Formula & Symmetry & Case & Method & Remark & Result \\
\hline
Hf$_{4}$O$_{5}$ & I4/m & - & r2SCAN meta-GGA & - & average DOS within approximately ±0.4 eV of the Fermi level 0.300 states/eV per atom \\
NdFe4P12 & Im-3 & neutral C interstitial, 34-atom cell & optPBE-vdW & doubtful & average DOS within approximately ±0.4 eV of the Fermi level 0.222 states/eV per atom; cell spin magnetic moment 0.001 μB; max. atomic spin moment m$_{s}$ 2.929 μB \\
AlCo$_{4}$Ti$_{3}$ & P4/mmm & Zn$_\text{Al}$ center, sublattice concentration 1/4 & r2SCAN+rVV10 & - & average DOS within approximately ±0.4 eV of the Fermi level 0.395 states/eV per atom; spin polarization ratio near the Fermi energy 80.07 %; cell spin magnetic moment 10.83 μB; max. atomic spin moment m$_{s}$ 1.158 μB \\
Ag$_{2}$LaPd$_{5}$ & C2/m & - & HISS & - & average DOS within approximately ±0.4 eV of the Fermi level 0.167 states/eV per atom \\
Fe$_{2}$Pd$_{5}$ & C2/c & - & r2SCAN meta-GGA & - & average DOS within approximately ±0.4 eV of the Fermi level 0.680 states/eV per atom; spin polarization ratio near the Fermi energy -62.45 %; max. atomic spin moment m$_{s}$ 3.399 μB \\
O$_{6}$RuSr$_{2}$Ti & P4/mmm & - & HSE06 hybrid DFT & doubtful: a missing or small moment may come from starting with too little spin, or none & average DOS within approximately ±0.4 eV of the Fermi level 0.213 states/eV per atom \\
BaGePd$_{2}$ & P6$_{3}$/mmc & neutral Vac$_\text{Ge}$ center, 32 atoms per supercell & HSE06 hybrid DFT & - & average DOS within approximately ±0.4 eV of the Fermi level 0.457 states/eV per atom \\
TiTa2W8 & C2/m & - & vdW-DF3-opt1 & - & average DOS within approximately ±0.4 eV of the Fermi level 0.541 states/eV per atom \\
ordered Sn$_{0.125}$Ge$_{0.75}$Si$_{0.125}$ & Cm & neutral Vac$_\text{Ge}$ center (site 1 of 12), 32 atoms per supercell & HSE06 hybrid DFT & - & average DOS within approximately ±0.4 eV of the Fermi level 0.115 states/eV per atom \\
AlAuNb & P$\bar{6}$m2 & neutral Au$_\text{Nb}$ center, 36 atoms per supercell & HLE17 & - & average DOS within approximately ±0.4 eV of the Fermi level 0.670 states/eV per atom \\
CrPd$_{3}$ & Fmmm & - & HSE06 hybrid DFT & - & average DOS within approximately ±0.4 eV of the Fermi level 0.626 states/eV per atom; spin polarization ratio near the Fermi energy -12.61 %; max. atomic spin moment m$_{s}$ 3.685 μB \\
Ga4N2AsSb & P-4m2 & neutral Ga-on-As antisite, 32-atom cell & HSE06 hybrid DFT & doubtful & average DOS within approximately ±0.4 eV of the Fermi level 0.187 states/eV per atom \\
Ge$_{3}$OTi$_{5}$ & P6$_{3}$/mcm & neutral Vac$_\text{Ge}$ center, 36 atoms per supercell & DFT-LDA & doubtful: the average over energy may be far from the value at the Fermi level itself, and can even change the other way & average DOS within approximately ±0.4 eV of the Fermi level 0.676 states/eV per atom \\
As$_{2}$Fe$_{4}$Y & P4$_{2}$/mnm & Si$_\text{As}$ center, sublattice concentration 1/8 & DFT (PBEsol) & - & average DOS within approximately ±0.4 eV of the Fermi level 1.023 states/eV per atom; spin polarization ratio near the Fermi energy -11.13 %; max. atomic spin moment m$_{s}$ 0.944 μB \\
AlLaPd$_{4}$ & Cmmm & - & r2SCAN meta-GGA & - & average DOS within approximately ±0.4 eV of the Fermi level 0.338 states/eV per atom \\
AuSnSb & P3m1 & neutral Sn-on-Au antisite, 27-atom cell & OFR2 & - & average DOS within approximately ±0.4 eV of the Fermi level 0.515 states/eV per atom \\
Ba4BiSe2 & I41/amd & S substituting for Se, 1 in 8 & HSE06 hybrid DFT & - & average DOS within approximately ±0.4 eV of the Fermi level 0.561 states/eV per atom \\
TaW$_{4}$ & I4/m & neutral W$_\text{Ta}$ center, 25 atoms per supercell & DFT (PBEsol) & - & average DOS within approximately ±0.4 eV of the Fermi level 0.393 states/eV per atom \\
SeTa$_{2}$ & P4/nmm & B$_\text{Se}$ center, sublattice concentration 1/8 & r2SCAN+rVV10 & - & average DOS within approximately ±0.4 eV of the Fermi level 0.416 states/eV per atom \\
BiSc$_{4}$Sn & Imma & - & r2SCAN meta-GGA & - & average DOS within approximately ±0.4 eV of the Fermi level 0.764 states/eV per atom; ΔH$_{mix}$ relative to Sc$_{2}$Sn (P4/nmm) and Sc$_{2}$Bi (P4/nmm) -11.53 meV/atom \\
La2Ni3P4 & P-4m2 & - & HSE06 hybrid DFT & - & average DOS within approximately ±0.4 eV of the Fermi level 0.277 states/eV per atom \\
Ge$_{3}$Y$_{5}$ & P6$_{3}$/mcm & - & optB88-vdW & - & average DOS within approximately ±0.4 eV of the Fermi level 0.623 states/eV per atom \\
S$_{4}$Se$_{4}$TaW$_{3}$ & Pm & - & r2SCAN+D3(BJ) & - & average DOS within approximately ±0.4 eV of the Fermi level 0.263 states/eV per atom \\
CSSc$_{2}$ & R$\bar{3}$m & neutral Vac$_\text{S}$ center, 28 atoms per supercell & DFT-LDA & - & average DOS within approximately ±0.4 eV of the Fermi level 0.228 states/eV per atom \\
ordered Hf$_{0.5}$Ti$_{0.5}$Al$_{2}$ & F$\bar{4}$3m & Zn$_\text{Al}$ center, sublattice concentration 1/32 & DFT-LDA & - & average DOS within approximately ±0.4 eV of the Fermi level 0.431 states/eV per atom \\
Hf$_{6}$NS & P$\bar{3}$1c & - & r2SCAN meta-GGA & - & average DOS within approximately ±0.4 eV of the Fermi level 0.469 states/eV per atom \\
Ge$_{2}$InSr$_{5}$ & Fmmm & neutral Ge$_\text{In}$ center, 32 atoms per supercell & DFT (PBEsol) & - & average DOS within approximately ±0.4 eV of the Fermi level 0.723 states/eV per atom \\
ordered MoReS$_{2.5}$Te$_{1.5}$ & Pm & - & HSE12s & - & average DOS within approximately ±0.4 eV of the Fermi level 0.330 states/eV per atom \\
NiPt$_{3}$Si$_{4}$Zr$_{2}$ & P$\bar{4}$m2 & Pd$_\text{Ni}$ center, sublattice concentration 1/4 & HSE06 hybrid DFT & - & average DOS within approximately ±0.4 eV of the Fermi level 0.248 states/eV per atom \\
Pt6PdSn & P4/mmm & neutral Sn-on-Pt antisite (next to 4 Pd and 8 Pt), 32-atom cell & MS-B86bl & - & average DOS within approximately ±0.4 eV of the Fermi level 0.897 states/eV per atom \\
ordered Hf$_{0.5}$Zr$_{0.5}$InN$_{2}$ & Imma & - & DFT (PBEsol) & - & average DOS within approximately ±0.4 eV of the Fermi level 0.194 states/eV per atom; ΔH$_{mix}$ relative to HfInN$_{2}$ (P4/nmm) and ZrInN$_{2}$ (P4/nmm) -1.239 meV/atom \\
Mg$_{7}$Sc & Fm$\bar{3}$m & - & optB88-vdW & - & average DOS within approximately ±0.4 eV of the Fermi level 0.713 states/eV per atom \\